- HfVSi (space group P4/nmm): rev-vdW-DF2 density of states within about 0.4 eV of the Fermi level 0.480 states/eV per atom